Computed values

| compound | space group | method | calculated least direct gap [eV] | observed |
|---|---|---|---|---|
| monoclinic Ga4SnSe7 | #7 | r2SCAN | 2.17 | band gap = 2.55 eV (monoclinic, single crystal) |